a shorted capacitor of polar (Pca21) ZrO2 (111) between Ru(0001) electrodes, 6 cation planes thick, hcp Ru strained to fit the film, abrupt single-domain model, polarization counted from cubic fluorite, polarized from bottom to top, with one O vacancy just under cation plane 6 from the bottom (by its place in the cubic fluorite), on a site that is threefold in the bulk, one per 46 Å², neutral cell by r2SCAN+rVV10 (remark: not checked against measurements) → nearest Zr-to-vacancy distance (relaxed) 2.13 Å, nearest O-to-vacancy distance (relaxed) 2.24 Å